| Formula | Case | Theory | Remark | Average niobium Born charge along a [e] | Mean Nb BEC along b [e] | Mean Z*cc(Nb) [e] | Average oxygen Born charge along a [e] | Mean O BEC along b [e] | Mean Z*cc(O) [e] |
|---|---|---|---|---|---|---|---|---|---|
| 16-formula-unit rock-salt MgO supercell with 1 Nb_Mg and 3 Li_Mg | lowest arrangement found, stress-free, space group Fmm2, pseudocubic axes a ≤ b ≤ c | PBEsol on r2SCAN+rVV10 geometries | not checked against measurements | 5.71 | 5.56 | 5.56 | -2.06 | -2.04 | -2.04 |